According to r²SCAN+rVV10, monoclinic (P21/c) ZrO2 with Sc on 6.25% of cation sites and H on 3.12% of anion sites (fully relaxed, single Zr30Sc2O62H2 SQS) has an effective CN of Sc of 6.8, a d_mean(Sc), bond length of 2.149 Å, an effective CN of Zr of 6.7, a d_mean(Zr), bond length of 2.139 Å, an effective CN of O of 3.5 and a d_mean(O), bond length of 2.140 Å.
At the r²SCAN+rVV10 level, polar orthorhombic (Pca21) Hf0.5Zr0.5O2 with Sc on 6.25% of the cation sites and P on 6.25% of the cation sites (stress-free, one quasi-random Hf14Zr14Sc2P2O64 cell) shows an effective CN of Sc of 6.2, a d_mean(Sc), bond length of 2.128 Å, an effective CN of Hf of 6.5, a d_mean(Hf), bond length of 2.121 Å, an effective CN of Zr of 6.5 and a d_mean(Zr), bond length of 2.137 Å.
At the r²SCAN+rVV10 level, P42/nmc tetragonal HfO2:(Sc,H), Sc on 6.25% of cation sites, H on 3.12% of anion sites (fully relaxed, single Hf30Sc2O62H2 SQS) shows an effective CN of Sc of 6.2, a d_mean(Sc), bond length of 2.109 Å, an effective CN of Hf of 6.6, a d_mean(Hf), bond length of 2.133 Å, an effective CN of O of 3.3 and a d_mean(O), bond length of 2.134 Å.
At the r²SCAN+rVV10 level, m-phase HfO2 (P21/c) containing scandium at 6.25% and phosphorus at 6.25% of all cations (fully relaxed, single Hf28Sc2P2O64 SQS) shows an effective CN of Sc of 5.6, a d_mean(Sc), bond length of 2.097 Å, an effective CN of Hf of 6.5, a d_mean(Hf), bond length of 2.116 Å, an effective CN of P of 4.0 and a d_mean(P), bond length of 1.555 Å.